Within r2SCAN with semicore states, an O atom (bonded to 2 In and 1 Zn at 1.90 to 2.13 Å) in amorphous InGaZnO4 of low density (5.24 g/cm³) (defect-free, quenched sample 5) (remark: such values missed their lab check; a learned potential made the glass) is found to have a quadrupole coupling C_Q of ¹⁷O of 5.48 MHz.